Computed values

Calculations on Hf2FeN (P63/mmc) with r2SCAN meta-GGA yield a formation energy of -0.82 eV atom⁻¹.
Calculations on Cu4B4TeSSe6 (P1) with HSE06 hybrid DFT yield a formation energy of -0.22 eV atom⁻¹.
With OFR2, we obtain for monoclinic Ga$_{2}$Al$_{2}$InN$_{3}$As$_{2}$ (Cm) (remark: doubtful: it includes the strain energy of another functional's geometry) a formation energy of -0.50 eV atom⁻¹.
With rVV10, we obtain for trigonal Ti$_{2}$S$_{3}$Te (P3m1) a formation energy of -1.25 eV atom⁻¹.
With MACE-MPA-0 (machine-learned potential), we obtain for monoclinic Nb$_{4}$Cr (C2/m) a formation energy of 0.07 eV atom⁻¹.
With DFT (PBEsol), we obtain for orthorhombic NiSc$_{2}$Si$_{4}$ (Ibam) a formation energy of -0.52 eV atom⁻¹.
Calculations on orthorhombic Rb$_{2}$Na$_{2}$TeSe (Imma) with r2SCAN meta-GGA (remark: doubtful: it includes the strain energy of another functional's geometry) yield a formation energy of -1.17 eV atom⁻¹.
With SevenNet-0 (machine-learned potential), we obtain for orthorhombic BiSc$_{2}$SbO$_{8}$ (Cmmm) a formation energy of -2.17 eV atom⁻¹.